Simulation summary

r²SCAN run on Mo4IrPt2Ni (#38) finished: calculated bandgap = 0.00 eV
SevenNet-0+D3(BJ) (machine-learned potential) run on β-O (R-3m), +2% biaxial strain in the (0001) plane, other dimensions held (remark: doubtful: it relaxed to a cell whose proportions differ from the given one's by over 8%) finished: strain energy per atom = 1.386 meV/atom, mean in-plane stress (negative in compression) = 0.560 GPa
r²SCAN run on CuSnSb2 (#122) finished: elastic stiffness coefficient c33 = 64.45 GPa, elastic stiffness coefficient c44 = 11.78 GPa, ν (Hill average) = 0.418
LAK run on Co3Ga (#225) (remark: doubtful: it includes the strain energy of another functional's geometry) finished: ΔHf = -0.08 eV/atom